crystal	system	theory	remark	result
vitreous LaAlO3	one He atom, at one cell's bottleneck, in a ring of 2 Al, 2 La and 4 O atoms, centred 1.79 Å from the nearest atom of the undisturbed glass, closest contact He to O 2.08 Å, at the transition state	r2SCAN+rVV10	a learned potential made the glass	helium partial charge from Bader analysis -0.04 e; largest shift in position of a host atom 0.33 Å; strain energy of the glass network 0.26 eV
unsupported 6-cation-layer (100) slab cleaved from ferroelectric o-HfO2 (Pca21)	polar axis along c, 1×2 supercell, clean surfaces, 1 Ba substituting for Hf in the outermost cation layer, 1 O vacancy, both per 51 Å² supercell	r2SCAN+rVV10	this method missed its lab check; the doped film is only metastable	Ba segregation energy with respect to the film middle (negative = segregation favored) -3.111 eV per Ba